{"formula": "cubic In1 Li2 Mg1", "sg": "Fm-3m", "case": "structure optimized with r2SCAN", "xc": "HSE06 + Boltzmann transport with a constant mean free path", "remark": "not checked against measurements", "transverse Lorentz-force magnetoresistance Δρ/ρ (mean over three axes, B × MFP = 100 T nm) [%]": 0.73, "transverse Lorentz-force magnetoresistance Δρ/ρ (mean over three axes, B × MFP = 1000 T nm) [%]": 28, "orbital contribution to the longitudinal magnetoresistance at Bλ = 100 T nm, averaged over x, y and z [%]": 0.38, "orbital contribution to the longitudinal magnetoresistance at Bλ = 1000 T nm, averaged over x, y and z [%]": 15}
{"formula": "A15 Nb3Pt", "case": "structure optimized with r2SCAN", "xc": "PBEsol + Boltzmann transport with a constant mean free path", "remark": "not checked against measurements; the lattice has imaginary phonons at 295 K in one or more functionals", "transverse Lorentz-force magnetoresistance Δρ/ρ (mean over three axes, B × MFP = 100 T nm) [%]": 4.2, "transverse Lorentz-force magnetoresistance Δρ/ρ (mean over three axes, B × MFP = 1000 T nm) [%]": 81, "orbital contribution to the longitudinal magnetoresistance at Bλ = 100 T nm, averaged over x, y and z [%]": 1.6, "orbital contribution to the longitudinal magnetoresistance at Bλ = 1000 T nm, averaged over x, y and z [%]": 24}
{"formula": "MoPt2-type VNi2", "case": "relaxed using the r2SCAN functional, a the shortest axis and c the longest", "xc": "r²SCAN + Boltzmann transport with a constant mean free path", "remark": "not checked against measurements", "transverse Lorentz-force magnetoresistance Δρ/ρ (mean over three axes, B × MFP = 100 T nm) [%]": 0.40, "transverse Lorentz-force magnetoresistance Δρ/ρ (mean over three axes, B × MFP = 1000 T nm) [%]": 16, "orbital contribution to the longitudinal magnetoresistance at Bλ = 100 T nm, averaged over x, y and z [%]": 0.33, "orbital contribution to the longitudinal magnetoresistance at Bλ = 1000 T nm, averaged over x, y and z [%]": 12}
{"formula": "rhombohedral Ag1 Mo6 S8", "sg": "R-3", "case": "structure optimized with r2SCAN", "xc": "r²SCAN + Boltzmann transport with a constant mean free path", "remark": "not checked against measurements", "transverse Lorentz-force magnetoresistance Δρ/ρ (mean over three axes, B × MFP = 100 T nm) [%]": 2.4, "transverse Lorentz-force magnetoresistance Δρ/ρ (mean over three axes, B × MFP = 1000 T nm) [%]": 48, "orbital contribution to the longitudinal magnetoresistance at Bλ = 100 T nm, averaged over x, y and z [%]": 1.5, "orbital contribution to the longitudinal magnetoresistance at Bλ = 1000 T nm, averaged over x, y and z [%]": 27}
{"formula": "hexagonal Co6 Ge6 Hf1", "sg": "P6/mmm", "case": "structure optimized with r2SCAN", "xc": "r²SCAN with spin–orbit coupling + Boltzmann transport with a constant mean free path", "remark": "not checked against measurements", "transverse Lorentz-force magnetoresistance Δρ/ρ (mean over three axes, B × MFP = 100 T nm) [%]": 1.7, "transverse Lorentz-force magnetoresistance Δρ/ρ (mean over three axes, B × MFP = 1000 T nm) [%]": 45, "orbital contribution to the longitudinal magnetoresistance at Bλ = 100 T nm, averaged over x, y and z [%]": 0.56, "orbital contribution to the longitudinal magnetoresistance at Bλ = 1000 T nm, averaged over x, y and z [%]": 14}
{"formula": "antiperovskite Sc3InC", "sg": "Pm-3m", "case": "r2SCAN structure", "xc": "r²SCAN + Boltzmann transport with a constant mean free path", "remark": "not checked against measurements; its Fermi surface is small, so slight doping could change this greatly", "transverse Lorentz-force magnetoresistance Δρ/ρ (mean over three axes, B × MFP = 100 T nm) [%]": 5.2, "transverse Lorentz-force magnetoresistance Δρ/ρ (mean over three axes, B × MFP = 1000 T nm) [%]": 190, "orbital contribution to the longitudinal magnetoresistance at Bλ = 100 T nm, averaged over x, y and z [%]": 1.3, "orbital contribution to the longitudinal magnetoresistance at Bλ = 1000 T nm, averaged over x, y and z [%]": 12}
{"formula": "tetragonal B2 Co2 La1", "sg": "I4/mmm", "case": "structure optimized with r2SCAN", "xc": "r²SCAN with spin–orbit coupling + Boltzmann transport with a constant mean free path", "remark": "not checked against measurements", "transverse Lorentz-force magnetoresistance Δρ/ρ (mean over three axes, B × MFP = 100 T nm) [%]": 0.68, "transverse Lorentz-force magnetoresistance Δρ/ρ (mean over three axes, B × MFP = 1000 T nm) [%]": 19, "orbital contribution to the longitudinal magnetoresistance at Bλ = 100 T nm, averaged over x, y and z [%]": 0.31, "orbital contribution to the longitudinal magnetoresistance at Bλ = 1000 T nm, averaged over x, y and z [%]": 9.6}
{"formula": "orthorhombic Pd4 Sc5 Si6", "sg": "Immm", "case": "relaxed using the r2SCAN functional, a the shortest axis and c the longest", "xc": "LAK + Boltzmann transport with a constant mean free path", "remark": "not checked against measurements", "transverse Lorentz-force magnetoresistance Δρ/ρ (mean over three axes, B × MFP = 100 T nm) [%]": 3.8, "transverse Lorentz-force magnetoresistance Δρ/ρ (mean over three axes, B × MFP = 1000 T nm) [%]": 85, "orbital contribution to the longitudinal magnetoresistance at Bλ = 100 T nm, averaged over x, y and z [%]": 1.9, "orbital contribution to the longitudinal magnetoresistance at Bλ = 1000 T nm, averaged over x, y and z [%]": 33}
{"formula": "orthorhombic Ca1 In2 Pt1", "sg": "Cmcm", "case": "r2SCAN cell and atomic positions, with b > c > a", "xc": "PBEsol + Boltzmann transport with a constant mean free path", "remark": "not checked against measurements", "transverse Lorentz-force magnetoresistance Δρ/ρ (mean over three axes, B × MFP = 100 T nm) [%]": 2.2, "transverse Lorentz-force magnetoresistance Δρ/ρ (mean over three axes, B × MFP = 1000 T nm) [%]": 49, "orbital contribution to the longitudinal magnetoresistance at Bλ = 100 T nm, averaged over x, y and z [%]": 0.95, "orbital contribution to the longitudinal magnetoresistance at Bλ = 1000 T nm, averaged over x, y and z [%]": 21}
{"formula": "Heusler CuAuZn2", "case": "structure optimized with r2SCAN", "xc": "r²SCAN with spin–orbit coupling + Boltzmann transport with a constant mean free path", "remark": "not checked against measurements; the lattice has imaginary phonons at 295 K in one or more functionals", "transverse Lorentz-force magnetoresistance Δρ/ρ (mean over three axes, B × MFP = 100 T nm) [%]": 0.38, "transverse Lorentz-force magnetoresistance Δρ/ρ (mean over three axes, B × MFP = 1000 T nm) [%]": 16, "orbital contribution to the longitudinal magnetoresistance at Bλ = 100 T nm, averaged over x, y and z [%]": 0.19, "orbital contribution to the longitudinal magnetoresistance at Bλ = 1000 T nm, averaged over x, y and z [%]": 8.8}
{"formula": "Mo2BC", "sg": "Cmcm", "case": "r2SCAN structure, axes c < a < b", "xc": "LAK + Boltzmann transport with a constant mean free path", "remark": "not checked against measurements; the lattice has imaginary phonons at 295 K in one or more functionals", "transverse Lorentz-force magnetoresistance Δρ/ρ (mean over three axes, B × MFP = 100 T nm) [%]": 2.0, "transverse Lorentz-force magnetoresistance Δρ/ρ (mean over three axes, B × MFP = 1000 T nm) [%]": 48, "orbital contribution to the longitudinal magnetoresistance at Bλ = 100 T nm, averaged over x, y and z [%]": 0.93, "orbital contribution to the longitudinal magnetoresistance at Bλ = 1000 T nm, averaged over x, y and z [%]": 14}
{"formula": "alpha′-Ag3In", "sg": "Pm-3m", "case": "structure optimized with r2SCAN", "xc": "r²SCAN + Boltzmann transport with a constant mean free path", "remark": "not checked against measurements", "transverse Lorentz-force magnetoresistance Δρ/ρ (mean over three axes, B × MFP = 100 T nm) [%]": 1.5, "transverse Lorentz-force magnetoresistance Δρ/ρ (mean over three axes, B × MFP = 1000 T nm) [%]": 38, "orbital contribution to the longitudinal magnetoresistance at Bλ = 100 T nm, averaged over x, y and z [%]": 1.1, "orbital contribution to the longitudinal magnetoresistance at Bλ = 1000 T nm, averaged over x, y and z [%]": 26}